{"formula": "ThPd3Se4", "sg": "Pm-3n, no. 223", "xc": "DFT (r2SCAN)", "K0 [GPa]": 97}
{"formula": "V3AlO6F2", "sg": "Cm, no. 8", "xc": "r²SCAN+U", "K0 [GPa]": 157}
{"formula": "TaCsI6", "sg": "C2/c, no. 15", "xc": "r²SCAN+rVV10", "K0 [GPa]": 14}
{"formula": "Sn3As2Te", "sg": "P-3m1, no. 164", "xc": "r²SCAN+rVV10", "K0 [GPa]": 64}
{"formula": "Ti5La5KO18", "sg": "R3, no. 146", "xc": "DFT-PBEsol", "K0 [GPa]": 171}
{"formula": "Rb3B3C12N3H2", "sg": "P321, no. 150", "xc": "DFT (r2SCAN)", "K0 [GPa]": 85}
{"formula": "Zr6NbN7", "sg": "R-3", "xc": "DFT-PBEsol", "K0 [GPa]": 277}
{"formula": "Ta7Ti3", "sg": "P2/m, no. 10", "xc": "DFT-PBEsol", "K0 [GPa]": 171}
{"formula": "AgSbO3", "sg": "Pn-3, no. 201", "xc": "DFT (r2SCAN)", "K0 [GPa]": 98}
{"formula": "Zn5Pd5Sb", "sg": "P3m1, no. 156", "xc": "r²SCAN+rVV10", "K0 [GPa]": 142}
{"formula": "Pb2CuGaO4", "sg": "P21/c", "xc": "r²SCAN+U", "K0 [GPa]": 49}
{"formula": "SnAlSr", "sg": "P3m1, no. 156", "xc": "DFT (LDA)", "K0 [GPa]": 46}
{"formula": "ZrBiSrCs3Te3", "sg": "P2_1, no. 4", "xc": "DFT (r2SCAN)", "K0 [GPa]": 16}
{"formula": "Bi7Ba6O21", "sg": "R-3, no. 148", "xc": "DFT (r2SCAN)", "K0 [GPa]": 121}
{"formula": "WSeS", "sg": "Pnnm, no. 58", "xc": "r²SCAN+D4", "K0 [GPa]": 53}
{"formula": "TaUC2", "sg": "R-3m, no. 166", "xc": "DFT (r2SCAN)", "K0 [GPa]": 224}
{"formula": "In4AsSe", "sg": "P-3m1, no. 164", "xc": "r²SCAN+rVV10", "K0 [GPa]": 45}
{"formula": "In3S4", "sg": "R-3m, no. 166", "xc": "DFT (r2SCAN)", "K0 [GPa]": 31}
{"formula": "NiZnMgO3", "sg": "P3m1, no. 156", "xc": "DFT (r2SCAN)", "K0 [GPa]": 191}
{"formula": "Co2O3", "sg": "Pbcn, no. 60", "xc": "DFT (r2SCAN)", "K0 [GPa]": 287}
{"formula": "AlMoP", "sg": "Fdd2, no. 43", "xc": "DFT (r2SCAN)", "K0 [GPa]": 191}
{"formula": "GaSiSe", "sg": "R-3m", "xc": "r²SCAN+D4", "K0 [GPa]": 39}
{"formula": "Pt2Ta", "sg": "Cmcm, no. 63", "xc": "DFT (r2SCAN)", "K0 [GPa]": 265}
{"formula": "KCs3O", "sg": "P6_3/mmc, no. 194", "xc": "DFT (r2SCAN)", "K0 [GPa]": 5}